Calculated properties

| compound | theory | remark | forward barrier from the local minimum just before the transition state [eV] | reverse barrier from the local minimum just after the transition state [eV] |
|---|---|---|---|---|
| the reaction cyclo[CH2CH2CHCHCH2CHCHCH]* + O* → cyclo[CH2CHCHCH2CHCHCHCH]* + OH* on Rh(100) | non-spin-polarized r2SCAN+rVV10//rev-vdW-DF2 in VASP | the same calculation in rev-vdW-DF2 missed its lab check; these minima needn't be the lowest | 0.947 | 1.271 |
| reaction Co(CH2CHCH2)* → Co* + CH2CHCH2* on CoSi2(110) | non-spin-polarized r2SCAN+rVV10//rev-vdW-DF2 in VASP | the same calculation in rev-vdW-DF2 missed its lab check; these minima needn't be the lowest | 0.472 | 0.886 |
| reaction Pt(Cp)* → Pt* + (Cp)* on Pt(111) | non-spin-polarized r2SCAN+rVV10//rev-vdW-DF2 in VASP | the same calculation in rev-vdW-DF2 missed its lab check; these minima needn't be the lowest | 0.339 | 0.215 |